Calculated properties

AgO<sub>5</sub>SeV (Pbcm) by r²SCAN => average electronic dielectric constant 5.33
ordered Hg<sub>0.5</sub>Zn<sub>0.5</sub>Se (Cm) by r²SCAN+rVV10 and r²SCAN => average electronic dielectric constant 9.09